Computed values

Q: What does hybrid DFT (HSE06) give for interstitial Ir in 4H-SiC (P63mc) (net spin 1 μB at charge +2 and 0 μB at charge +1, in a metastable form at charge +1) (remark: one charge is never the lowest (negative U); a lower electronic state was found; such values missed their lab check)?
A: The full width at half maximum of the emission band at 0 K for electron capture at charge +2 is 0.30 eV and the PL FWHM (0 K, hole capture, initial charge +1) is 0.35 eV.

Task: estimate the hybrid DFT (HSE06) result for interstitial Ta in monoclinic HfO2 (P21/c) (net spin 1 μB at charge 0 and 0 μB at charge -1) (remark: the host also self-traps holes; such values missed their lab check).
Answer: PL FWHM (0 K, hole capture, initial charge -1) 0.42 eV

Task: estimate the DD-r2SCAN result for an interstitial iridium atom in alpha-aluminium oxide (R-3c, rhombohedral) (net spin 0 μB at charge +3 and 1 μB at charge +2, in a metastable form at charge +3) (remark: the same atoms are lower as another defect; such values missed their lab check).
Answer: PL FWHM (0 K, hole capture, initial charge +2) 0.86 eV

Task: estimate the HISS result for a substitutional palladium impurity at the silicon site in beta-trisilicon tetranitride (net spin 2 μB at charge 0 and 3 μB at charge -1) (remark: the spin is unsure; such values missed their lab check).
Answer: full width at half maximum of the emission band at 0 K for electron capture at charge 0 0.55 eV and PL FWHM (0 K, hole capture, initial charge -1) 0.47 eV

Task: estimate the hybrid DFT (HSE06) result for Ga on N's site in wurtzite GaN (P63mc) (net spin 2 μB at charge +2 and 3 μB at charge +1) (remark: such values missed their lab check).
Answer: full width at half maximum of the emission band at 0 K for electron capture at charge +2 0.40 eV

Q: What does DFT (r2SCAN) give for iron on a lattice site in diamond-cubic germanium (net spin 5 μB at charge -1 and 4 μB at charge -2) (remark: one charge would lose its carrier to a band; such values missed their lab check)?
A: The PL FWHM (0 K, hole capture, initial charge -2) is 0.07 eV.

Task: estimate the hybrid DFT (HSE06) result for a substitutional copper impurity at the hafnium site in hafnium zirconate (Pc, monoclinic) (net spin 3 μB at charge +2 and 4 μB at charge +1, in a metastable form at charge +1) (remark: the same atoms are lower as another defect; one charge is never the lowest (negative U); such values missed their lab check).
Answer: full width at half maximum of the emission band at 0 K for electron capture at charge +2 0.53 eV

Q: What does DFT (r2SCAN) give for a substitutional manganese impurity at the gallium site in monoclinic gallia (on the Ga site with 6 O neighbours at a mean 2.00 Å, net spin 3 μB at charge +1 and 4 μB at charge 0) (remark: the host also self-traps holes; such values missed their lab check)?
A: The PL FWHM (0 K, hole capture, initial charge 0) is 0.55 eV.

Q: What does DD-r2SCAN give for a substitutional silicon impurity at the nitrogen site in w-aluminium nitride (net spin 3 μB at charge +2 and 2 μB at charge +1) (remark: the spin is unsure; such values missed their lab check)?
A: The full width at half maximum of the emission band at 0 K for electron capture at charge +2 is 0.53 eV and the PL FWHM (0 K, hole capture, initial charge +1) is 0.50 eV.

Task: estimate the DD-r2SCAN result for an arsenic–vacancy defect pair (As_Si–v_O) in α-quartz silicon dioxide (P3_221, trigonal) (net spin 1 μB at charge 0 and 0 μB at charge -1) (remark: such values missed their lab check).
Answer: full width at half maximum of the emission band at 0 K for electron capture at charge 0 0.59 eV and PL FWHM (0 K, hole capture, initial charge -1) 0.60 eV

Q: What does DD-r2SCAN give for an interstitial manganese atom in diamond cubic elemental silicon (Fd-3m, cubic) (net spin 4 μB at charge +1 and 3 μB at charge 0) (remark: such values missed their lab check)?
A: The full width at half maximum of the emission band at 0 K for electron capture at charge +1 is 0.10 eV and the PL FWHM (0 K, hole capture, initial charge 0) is 0.10 eV.

Q: What does DFT (r2SCAN) give for the germanium–vacancy pair (Ge_C–v_C) in carbon (Fd-3m, cubic) (net spin 1 μB at charge -1 and 0 μB at charge -2) (remark: such values missed their lab check)?
A: The full width at half maximum of the emission band at 0 K for electron capture at charge -1 is 0.15 eV and the PL FWHM (0 K, hole capture, initial charge -2) is 0.10 eV.